The band of the rock of CH3 bonded to C (the 3rd highest in wavenumber of 5 such; one mode per cell) at the reacting site after the step O-HfCl3* + tBuOH → O-HfCl2(OtBu)* + HCl (earlier: HfCl4 binds at O-H and loses Cl as HCl) on α-cristobalite SiO2(101) with 4.9 single silanols per nm² (1.6 nm² cell) was studied in rev-vdW-DF2 (remark: not checked against measurements; the product may have lower forms), where its IIR per cell (E ⊥ surface) equals 1.2 km/mol.